{"formula": "AcCsSeS", "sg": "R3m, no. 160", "xc": "r2SCAN+rVV10", "Vzz(Cs) [×10²¹ V/m²]": -8.40, "ηQ(Cs)": 0.00, "modulus of the cesium nuclear quadrupole coupling e²Qq/h [MHz]": 0.696, "highest-frequency Cs NQR line [MHz]": 0.149, "Vzz(Ac) [×10²¹ V/m²]": 14.4, "ηQ(Ac)": 0.00}
{"formula": "C10H32CoN6O16S2", "sg": "P-1, no. 2", "xc": "r2SCAN+U+rVV10", "Vzz(Co) [×10²¹ V/m²]": 10.3, "ηQ(Co)": 0.56, "modulus of the cobalt nuclear quadrupole coupling e²Qq/h [MHz]": 105, "highest-frequency Co NQR line [MHz]": 21.7, "Vzz(S) [×10²¹ V/m²]": -0.46, "ηQ(S)": 0.43}
{"formula": "C8H6AgNO2", "sg": "P21/c", "xc": "r2SCAN+rVV10", "Vzz(Ag) [×10²¹ V/m²]": -22.1, "ηQ(Ag)": 0.11, "Vzz(N) [×10²¹ V/m²]": -5.55, "ηQ(N)": 0.09, "modulus of the nitrogen nuclear quadrupole coupling e²Qq/h [MHz]": 2.74, "highest-frequency N NQR line [MHz]": 2.12}
{"formula": "Ta2K3AsS11", "sg": "Cc, no. 9", "xc": "DFT (r2SCAN)", "Vzz(As) [×10²¹ V/m²]": -19.5, "ηQ(As)": 0.39, "modulus of the arsenic nuclear quadrupole coupling e²Qq/h [MHz]": 146, "highest-frequency As NQR line [MHz]": 75.0}